Simulation summary

* CaAg2Ge2 in I4/mmm, #139, +2% strain along [110], no Poisson relaxation: HSE06 near-Fermi-level density of states (DOS, window half-width ≈ 0.2 eV) 0.266 states/eV per atom, total energy per atom referenced to zero strain 2.172 meV atom⁻¹, uniaxial stress (tension positive) 1.752 GPa
* SrMg2F6 in P-31m, #162: r²SCAN E_f -3.95 eV per atom
* Cs3KBeBi2 in R3m, #160: PET-OMat-S (machine-learned potential) atomic volume 51.8 A^3/atom
* Sr3Al2O6 in I4/mmm, #139, biaxial ε∥ = -0.8%, (001) plane: r²SCAN wavenumber of the lowest-lying optical phonon at the Brillouin zone centre (negative if imaginary) 96.00 1/cm, direction-averaged lattice contribution to the thermal conductivity at room temperature 9.724 W/mK, phonon thermal conductivity perpendicular to the c-axis at room temperature 11.16 W/mK, κph ∥ c at room temperature 6.848 W/mK, mean phonon thermal conductivity κph at room temperature, excluding phonon-isotope scattering 9.758 W/mK
* ordered In0.5Ga0.5Te in P4/mmm, #123: r2SCAN+rVV10 atomic volume 27.5 A^3/atom
* La3Al2 in Immm, #71: HSE06 (remark: without LO-TO splitting) highest-frequency Γ mode without LO–TO splitting 300 1/cm
* HgHfF6 in Fm-3m, #225: PBEsol ε(0) 6.8
* Cd5MgS4Se2 in Pmm2: SevenNet-0 (machine-learned potential) K0 46 GPa
* SrRuTeO6 in P312, #149, uniaxial strain ε = -2.4% along [0001]: r2SCAN+SOC magnetic moment per atom 0.22 Bohr magnetons per atom
* La3In2Si in P-3m1, #164: MACE-MPA-0 (machine-learned potential) K0 54 GPa
* Sc2ZrZn in P4mm, #99: MACE-MPA-0 (machine-learned potential) stiffness matrix element C44 50.40 GPa, ν_VRH 0.274, longitudinal wave velocity of the polycrystalline aggregate 4.440 km s⁻¹, transverse elastic wave velocity in the polycrystal 2.476 km s⁻¹, Debye temperature from elastic wave velocities 294.9 K
* MoS3 in Imma, #74: HSEsol atomic volume 18.4 A^3/atom